Simulation summary

θ-aluminium oxide [C2/m], (Mg_Al + Hf_Al) complex, most favourable atomic arrangement for each defect charge; hybrid DFT (HSE06) (remark: not checked against measurements); E(+1/0) - E_VBM 0.16 eV; pressure coefficient of ε(+1/0) − E_V -8 meV/GPa; rate of change with pressure of E_C − E_T for the (+1/0) level 53 meV/GPa
diamond cubic Si [Fd-3m], Au on Si's site next to N on Si's site, in its lowest form at each charge; hybrid DFT (HSE06) (remark: the spin is unsure); E(+1/0) - E_VBM 0.20 eV; pressure coefficient of ε(+1/0) − E_V 3 meV/GPa; rate of change with pressure of E_C − E_T for the (+1/0) level -21 meV/GPa